Calculated properties

compound	system	method	remark	result
Ni-doped (10-11)[1-210] symmetric tilt GB in hcp Ru	1 solute atom per 0.66 nm²	RPBE	the same calculation in r2SCAN missed its lab check	segregation energy at the preferred site with respect to the substitutional position in bulk Ru (negative = exothermic) -0.42 eV
W at the Ru(0001)/β-Si3N4(0001) coincidence interface	substituting on the most compressed Ru site, one solute atom per 1.58 nm², matched at 25:3 surface cells, rotated by 30°, Si3N4 strained by 2.6% and 2.6%	r2SCAN meta-GGA	not checked against measurements; an idealized interface, with no sites tried inside the Si3N4	E_seg vs. substitutional solute in bulk Ru (E_seg < 0: segregation favored) -0.28 eV